DFT (r2SCAN) gives ZrNi4Cd in F-43m a formation energy of -0.34 eV/atom.

r²SCAN+rVV10 gives Ca3Sc8In3S16 in P63/mmc a formation energy of -1.98 eV/atom.

DFT (r2SCAN) gives Ga4NbO8 in C2/m a formation energy of -2.23 eV/atom.

DFT (r2SCAN) predicts that CsMg6Ti11Cd3ZnB30 in P3m1 has a formation energy of -0.70 eV/atom.